Calculated properties

Calculations on Cu2HgPbSe2Te2 (space group #5) ([001] axis strained uniaxially by -2%) with DFT-PBEsol yield a near-Fermi-level density of states (DOS, window half-width ≈ 0.2 eV) of 0.272 states/eV per atom, a strain energy of 0.962 meV atom⁻¹ and a uniaxial tensile stress (negative in compression) of -0.530 GPa.
With BEEF-vdW, we obtain for LiYbSe2 (space group #166) an average volume per atom of 22.6 Å3/atom.
Calculations on La2MnCo3P4 (space group #115) with DFT-HSE06 yield an average volume per atom of 14.8 Å3/atom.
Calculations on NbPt2Al5 (space group #139) with SCAN+rVV10 yield a heat of formation of -0.80 eV/atom.
Calculations on La2Zn5In3 (space group #115) with DFT-PBEsol yield a heat of formation of -0.35 eV/atom.
Calculations on FrRb2Ag3Sb2 (space group #166) with DFT-r2SCAN yield a Debye temperature ΘD from the average sound velocity of 132.4 K.
Calculations on CrTl (space group Fd-3m) with PBEsol+DMFT yield a largest long-lived d-shell local moment in the paramagnetic state of 4.635 μ_B and a maximum equal-time d-shell moment of 4.679 μ_B.
With r2SCAN+rVV10, we obtain for MoSe2 (space group #12) a heat of formation of -0.64 eV/atom. When MoSe2 (P63/mmc) is measured, the formation enthalpy is -234.4 kJ/mol (298 K, fluorine combustion calorimetry).
Calculations on CuCrTe2 (space group #166) (under 4 GPa pressure) with DFT-PBEsol yield a near-Fermi-level density of states (DOS, window half-width ≈ 0.2 eV) of 0.387 states/eV per atom, a mean Fermi velocity ⟨vF⟩ of 3.991 10⁵ m/s, an electron spin polarization in an energy window around EF of -22.51 % and a max. atomic spin moment ms of 2.670 μ_B.
With PBEsol+DMFT, we obtain for Pb2FeTaO6 (space group P4/mmm) (remark: not the ground state) a calculated Eg of 0.29 eV.
With DFT-PBEsol, we obtain for HfSi3C4 (space group #38) (ordered Pm structure) a photon energy at which the absorption coefficient reaches 10 μm⁻¹ of 2.550 eV, a R at 589 nm of 32.92 %, an optical constant n at 589 nm of 3.681, an extinction coefficient k at 589 nm of 0.198, an optical constant n at 193 nm of 2.441 and an extinction coefficient k at 193 nm of 2.318.
Calculations on ZnIr2Ge (space group #225) with GW (G₀W₀@PBEsol) (remark: doubtful) yield a mean Fermi velocity ⟨vF⟩ of 3.726 10⁵ m/s.
With r2SCAN+rVV10, we obtain for Zr4N2O5 (space group #108) (-2% equibiaxial strain in (110)) an average volume per atom of 11.6 Å3/atom.
Calculations on NiTe2O6F2 (space group #147) with rev-vdW-DF2 yield an average volume per atom of 13.2 Å3/atom.
With MS2, we obtain for Pb2BiTaO6 (space group P4/mmm) (at 4 GPa) a near-Fermi-level density of states (DOS, window half-width ≈ 0.2 eV) of 0.198 states/eV per atom.
With rev-vdW-DF2, we obtain for SrBi2O4 (space group #12) (-2% equibiaxial strain in (100)) a calculated Eg^dir of 2.682 eV.
Calculations on LiN3 (space group #166) with DFT-HSE06 yield an effective mass of electrons of 1.55 mₑ.
With SevenNet-0 (machine-learned potential), we obtain for In3Al4As4P3 (space group R3m) a Hill shear modulus of 23.62 GPa, a Young's modulus E in the Hill approximation of 62.67 GPa, a C11 of 102.5 GPa, a C12 of 46.05 GPa, a C13 of 37.49 GPa and a C33 of 95.87 GPa.
Calculations on ordered P2Te1.5S1.5 (space group #8) (in the unit cell of As4Te3S3) with rev-vdW-DF2 yield a mean NN distance of 2.347 Å and a d_avg (P site to first-shell neighbours) of 2.533 Å.
Calculations on In2HfSiO7 (space group Cm) with HLE17 yield a calculated Eg of 3.76 eV.
With PET-MAD-S 1.6 (machine-learned potential), we obtain for Pd5Zn3 (space group Cmmm) (+3% biaxial strain in the (010) plane) an average volume per atom of 14.6 Å3/atom.
With MS-B86bl, we obtain for Y3ZnGa2 (space group #139) (I4/mmm ordering, 56% unlike pairs) (remark: doubtful: it includes the strain energy of another functional's geometry) a heat of formation of -0.57 eV/atom.
With vdW-DF, we obtain for Pb4HgS5 (space group #166) (remark: doubtful: it includes the strain energy of another functional's geometry) a heat of formation of -0.64 eV/atom.
Calculations on ordered MnSe0.5Te0.5 (space group #8) with PBEsol+SOC yield a net magnetization of 0.00 μB/atom.